DFT results

| crystal | space group | case | expt. | theory | remark | result |
|---|---|---|---|---|---|---|
| Al2CuNi | Fm-3m | Zn_Cu center, site fraction 1/8 | - | r2SCAN | - | a-axis length 5.823 Å; mean dopant–neighbour distance over the 8 closest atoms 2.564 Å; volume change per atom 0.674 % |
| TiVO4 | Pmc21 | - | - | SevenNet-0 (machine-learned potential) | - | wavenumber of the lowest-lying optical phonon at the Brillouin zone centre (negative if imaginary) 27.72 cm^-1 |
| LaNi4Si2(101) | I4/mcm | 12.8 Å slab | - | PBEsol | - | vacuum work function 3.78 eV |
| AlTa2W5 | Pm | - | - | r2SCAN | - | average volume per atom 16.3 Å³/atom |
| half-Heusler PtSbYb | - | neutral Yb_Pt center, supercell size: 24 atoms, reference: pure elements | - | PBEsol | - | ΔEf 2.59 eV |
| As3BGa3N(010) | Cm | 5.5 Å slab | - | r2SCAN | - | average nearest-neighbor distance 2.008 Å; slab thickness between the outermost nuclei 4.592 Å; shortest interatomic distance 1.389 Å |
| In4Ga4N7As | Pm | - | - | PBEsol | - | E_f -0.09 eV per atom |
| YHf2Rh3 | P4/mmm | (101) surface, 9.2 Å film | - | vdW-DF3-opt1 | - | density of states within about 0.2 eV of the Fermi energy 0.780 states/eV per atom |
| ordered In0.5Al0.5P0.5Sb0.5 | P3m1 | Bi_Sb center, dopant: Bi, 11.1% | - | r2SCAN | - | a-axis length 4.223 Å; cell parameter along the c axis 7.093 Å; mean dopant–neighbour distance over the 4 closest atoms 2.763 Å; volume change per atom 0.468 % |
| Cu6In6La | C2/m | Mn_Cu center (site 1 of 2), site fraction 1/12 | - | BLYP | doubtful: it includes the strain energy of another functional's geometry | ΔE_sub 0.28 eV |
| BaO9Pb2Zr3 | C2 | - | - | PBEsol | doubtful | me* 0.59 m_e |
| LaSSeY(11-20) | R3m | 12.1 Å slab | - | LDA | - | density of states within about 0.2 eV of the Fermi energy 0.464 states/eV per atom |
| ordered GaP0.5As0.5 | P-4m2 | neutral v_As center, simulation box of 32 atoms | undoped GaP0.5As0.5 (alloy, F-43m): band gap 2.05 eV | r2SCAN | doubtful | calculated maximum gap around the Fermi energy 0.399 eV |
| α-CTa2 | - | Cd_Ta center, site fraction 1/18 | - | r2SCAN-L | - | density of states within about 0.4 eV of the Fermi energy 0.291 states/eV per atom |
| HfFe6Zn6 | C2/m | - | - | r2SCAN+rVV10 | - | density of states within about 0.4 eV of the Fermi energy 0.612 states/eV per atom; spin polarization near the Fermi level -34.83 %; maximum local spin moment 2.685 μB |
| Au4Ge3SbSr2 | C222 | La_Sr center, site fraction 1/6 | - | HSE06 | - | density of states within about 0.4 eV of the Fermi energy 0.310 states/eV per atom |